At the RPBE level, Cl transport along the Σ7 symmetric tilt grain boundary of fcc Cu (boundary plane (321), tilt axis [1̄11]) (remark: the same calculation in r2SCAN missed its lab check; may depend on the cell's width) shows a migration barrier of the Cl interstitial or interstitialcy (along [-111]) of 0.79 eV and a migration barrier of the Cl interstitial or interstitialcy (along [1-45]) of 0.79 eV.